Computed values

Calculations on TlPrTe₂ (space group R3̄m, no. 166) with HSE06 hybrid DFT (remark: 4f levels left out) yield a calculated minimum direct energy gap of 1.83 eV and a calculated E_g (with SOC) of 0.87 eV.

Calculations on CsCdGaF₆ (space group Pnma, no. 62) with HSE06 hybrid DFT yield a calculated minimum direct energy gap of 6.26 eV, a ρ of 4.73 g cm⁻³ and a decomposition energy (negative if stable) of -30 meV/atom.